Within rev-vdW-DF2//r2SCAN+rVV10, the removal of one surface atom as AlCl2(g) on Al(111) slab, initially bare, with Cl surface coverage of 10.9 atoms per square nanometre (surface area of 0.83 nm² per cell) (remark: not checked against measurements; a rebuilt layer, which a real surface needn't reach; an upper bound) is found to have an energy of removal at the most favourable site found, using surface ligands where any are needed of 2.46 eV.
Hf single atom + 2 V_S2 (adjacent columns) in free-standing 1H-WS2 monolayer (adsorption geometry, 77-atom sheet under periodic boundary conditions) was studied in r2SCAN+rVV10, where its highest occupied level relative to vacuum on the atom side equals -5.27 eV and its lowest unoccupied molecular orbital (LUMO) energy with respect to the vacuum on the atom's side of the sheet equals -4.31 eV.
Within HSE06, a Si dangling bond (backed by two Si and one O) near the interface of HfO2/SiO2 on Si(001) (model 2) (0.6 Å into the Si from interface 4, the lower (001) face of Si against SiO2) (remark: one site in one model) is found to have a M_tot (spin) for charge state +1 of 0.00 μ_B, a minimum bond length at the Si atom (Si–O bond), charge state +1 of 1.597 Å and an IAO-based partial atomic charge on Si at total charge +1 of 0.86 e.
Within r2SCAN+rVV10, the reaction Mo(CO)6 → Mo(CO)5* + CO* at a full inhibitor layer of N,N-dimethylaniline (bound by PhNMe2 → C8H10N* + ½ H2; 2.0 per nm²), less one molecule per cell, on clean tungsten (110) surface (A = 1.48 nm² per cell) (remark: not checked against measurements; from a constrained structure, not a true saddle; other bonds change too) is found to have an ETS relative to the separated reactants of -5.39 eV and a ΔE‡ shift of the TS level by the inhibitor (inhibited − uninhibited, best site on each) of 0.21 eV.
SiH2(NMe2)2 adsorbed on bare NiAl(110) (coverage 1.08 per nm², intact) was studied in r2SCAN+rVV10 (remark: this method missed its lab check), where its adsorption energy E_ads (negative = exothermic) equals -2.17 eV.
Within r2SCAN, Sc/F co-doped ZrO2 (antipolar o-phase, Pbca, 12.5% Sc on cation sites, 6.25% F on anion sites) (stress-free, Zr28Sc4O60F4 SQS supercell, one configuration) (remark: not checked against measurements) is found to have an energy relative to the polar orthorhombic Pca2_1 phase of -7.6 meV per formula unit.
Within TASK on r2SCAN geometries, SiGe (F-43m) with Al on 1.56% of the Ge sites (3.7×10²⁰ cm⁻³) (ordered alloy, periodic array of neutral dopants, at the undoped r2SCAN lattice, no spin-orbit coupling) (remark: the same calculation in HSE06 missed its lab check) is found to have a hole optical mass from rigid-band filling of the pure host to the same carrier concentration of 0.273 m₀ and an unscreened ħω_p (undoped host, rigid bands, same hole concentration) of 1.36 eV.
The reaction [C6H5N]H* + Ru(EtCp)(dmpd) → [C6H5N]Ru(EtCp)* + Hdmpd (Ru(EtCp)(dmpd) = (2,4-dimethylpentadienyl)(ethylcyclopentadienyl)ruthenium) at a full inhibitor layer of aniline (bound by aniline → C6H6N* + ½ H2; 4.5 per nm²), less one molecule per cell, on TiN (100), bare (1.78 nm² surface unit cell, gas-phase pressure of 10 Pa) was studied in transition-state theory on r2SCAN+rVV10 (remark: not checked against measurements; from a constrained structure, not a true saddle; its electronic state is in doubt; the final products' energy is unknown; with estimated vibrations), where its base-10 logarithm of the per-site net rate in s⁻¹ at 150 °C, assuming no competing reactions equals -50.8, its base-10 logarithm of the per-site net rate in s⁻¹ at 250 °C, assuming no competing reactions equals -41.4 and its base-10 logarithm of the per-site net rate in s⁻¹ at 350 °C, assuming no competing reactions equals -35.0.
the surface reaction MoO2Cl_ads → MoOCl_ads + O_ads on Mo(110) with 8.0 × 10¹⁴ cm⁻² of preadsorbed O (in-plane cell area 1.12 nm²) was studied in harmonic transition-state theory on r2SCAN+rVV10//rev-vdW-DF2 (remark: the same calculation in rev-vdW-DF2 missed its lab check on clean surfaces' barriers; the layer rearranges into a higher form than its reference, and a lower one may exist; the barrier may be too high, as the path starts above the reactants' lowest state; the saddle has no imaginary mode on a rigid slab), where its log10 k_fwd (s⁻¹) at 200 °C equals 6.7, its log10 k_fwd (s⁻¹) at 300 °C equals 7.8 and its log10 k_fwd (s⁻¹) at 400 °C equals 8.5.
Within optB88-vdW//r2SCAN+rVV10, the reaction Hf(OiPr)4 → C12H27HfO4* + H* (by C-H scission; Hf(OiPr)4 = tetraisopropoxohafnium) at a full inhibitor layer of acetylacetone (enol) (bound by Hacac → C5H7O2* + ½ H2; 2.7 per nm²) on clean copper (111) surface (A = 1.48 nm² per cell) (remark: not checked against measurements; an unconfirmed saddle; the inhibitors move aside, over an unknown barrier) is found to have an ETS relative to the separated reactants of -0.23 eV, an activation barrier from the adsorbed state of 1.02 eV and a ΔE‡ shift of the TS level by the inhibitor (inhibited − uninhibited, best site on each) of 0.46 eV.
One H2O molecule in a-C:H with 36 at.% H (modeled as C96H54) was studied in rev-vdW-DF2 on r2SCAN+rVV10 geometries (remark: not checked against measurements; the glass is a bond-switching model; for the intact gas, which may also react with the glass), where its dissolution energy at the most favourable site (referenced to the free gas, negative for binding, 5-cell median) equals -0.46 eV.
SiClI2 adsorbed on Si-terminated hexagonal MoSi2(10-11) was studied in optB88-vdW//rev-vdW-DF2 (remark: the same calculation in rev-vdW-DF2 missed its lab check; the surface itself rearranges; some starts fell apart, so it may be short-lived), where its E_f (vs. HCl(g), SiH4(g), HI(g), H2(g)) equals -3.45 eV.
Within ωB97M(2) with measured sublimation enthalpies and rev-vdW-DF2's formation energy of the solid, the reaction 2 CoCp(CO)2(g) + SiCl4(g) + 3 H2(g) → Co2Si(s) + 2 CpH(g) + 4 CO(g) + 4 HCl(g) (remark: the same calculation in ωB97M-V missed its lab check) is found to have a ΔH_rxn(298 K) of 7.53 eV.
A freestanding 0.47 nm thick membrane with (10-10) surface orientation, made of Ru (P6_3/mmc, hexagonal) (4-atomic-layer slab, Ru termination on both sides, each cut 0.78 Å above the adjacent layer, 300 K, current ∥ [1-210]) was studied in PBEsol on rescaled r2SCAN geometries (remark: not checked against measurements), where its ballistic conductance per width G/W at -0.2 eV relative to the Fermi level equals 9.79 G₀/nm, its ballistic conductance per width G/W at -0.1 eV relative to the Fermi level equals 9.27 G₀/nm, its ballistic conductance per width G/W at +0.1 eV relative to the Fermi level equals 9.07 G₀/nm and its ballistic conductance per width G/W at +0.2 eV relative to the Fermi level equals 7.79 G₀/nm.
Interstitial N in 4H-SiC (ground-state configuration in each charge state) was studied in r2SCAN (remark: not checked against measurements), where its minimum principal component of the elastic dipole tensor for q = 0 (positive = expansive) equals 8.5 eV, its middle principal value of the elastic dipole tensor Pij at q = 0 (positive = expands the crystal) equals 8.5 eV and its elastic dipole tensor, max. principal value (q = 0, > 0 for expansion) equals 31.8 eV.
Within DD-PBE0, the Cl dopant at the O site of amorphous In-Zn-O with cation ratio In:Zn = 1:3 (mean across sites, EF at CBM, reservoirs ½Cl2 and ½O2) (remark: a learned potential made the glass; not checked against measurements; some sites trap no further electrons) is found to have a ΔEf (charge +1) of 1.73 eV.